PBEsol+DMFT run on PdAu2Zn (space group I-4m2) finished: largest lasting moment of a d shell in the paramagnet = 0.011 μB, largest instantaneous moment of a d shell = 0.584 μB, mass enhancement of the quasiparticles = 1.006
PBEsol+DMFT run on Ta-Pd compound TaPd (space group P4/mmm) finished: largest lasting moment of a d shell in the paramagnet = 0.020 μB, largest instantaneous moment of a d shell = 0.826 μB, mass enhancement of the quasiparticles = 1.012
PBEsol+DMFT run on WTa2VC3 (space group R3m) finished: largest lasting moment of a d shell in the paramagnet = 0.112 μB, largest instantaneous moment of a d shell = 1.794 μB, mass enhancement of the quasiparticles = 1.074
PBEsol+DMFT run on Fe-Ni compound FeNi4 (space group I4/m) finished: largest lasting moment of a d shell in the paramagnet = 2.389 μB, largest instantaneous moment of a d shell = 2.665 μB
PBEsol+DMFT run on Ni3Si2 (space group R-3m) finished: largest lasting moment of a d shell in the paramagnet = 0.024 μB, largest instantaneous moment of a d shell = 0.987 μB, mass enhancement of the quasiparticles = 1.211
PBEsol+DMFT run on ScTiAg (space group P4/nmm) finished: largest lasting moment of a d shell in the paramagnet = 0.091 μB, largest instantaneous moment of a d shell = 1.682 μB, mass enhancement of the quasiparticles = 1.041
PBEsol+DMFT run on L12 CrPd3 finished: largest lasting moment of a d shell in the paramagnet = 4.289 μB, largest instantaneous moment of a d shell = 4.384 μB
PBEsol+DMFT run on Fe-Co compound Fe5Co (space group P-62m) finished: largest lasting moment of a d shell in the paramagnet = 0.395 μB, largest instantaneous moment of a d shell = 1.872 μB, mass enhancement of the quasiparticles = 1.579
PBEsol+DMFT run on Nb-Ag-Ni compound NbAgNi4 (space group F-43m) finished: largest lasting moment of a d shell in the paramagnet = 0.081 μB, largest instantaneous moment of a d shell = 1.770 μB, mass enhancement of the quasiparticles = 1.492
PBEsol+DMFT run on W-Ru-Ni compound W2RuNi (space group P4/mmm) finished: largest lasting moment of a d shell in the paramagnet = 0.045 μB, largest instantaneous moment of a d shell = 1.511 μB, mass enhancement of the quasiparticles = 1.106
PBEsol+DMFT run on CoPdCu2N (space group P4/mmm), -1.5% biaxial strain in the (001) plane (remark: doubtful: differences from other cells or methods may come from unequal k-meshes, smearings or other settings) finished: largest lasting moment of a d shell in the paramagnet = 1.336 μB, largest instantaneous moment of a d shell = 1.683 μB
PBEsol+DMFT run on Mn3ZnC (space group Pm-3m), -1.2% biaxial strain in the (110) plane finished: largest lasting moment of a d shell in the paramagnet = 2.567 μB, largest instantaneous moment of a d shell = 3.009 μB